Simulation summary

Crystal	Space group	Functional	Result
La<sub>8</sub>RuRh<sub>2</sub>	C2/m, monoclinic	r2SCAN	theoretical band gap 0.0 eV
KCdBr<sub>2</sub>Cl	P2<sub>1</sub>/m, monoclinic	r2SCAN+rVV10	energy above the convex hull 40 meV per atom; E<sub>coh</sub> per atom 2.84 eV atom⁻¹; ρ 3.88 g/cm³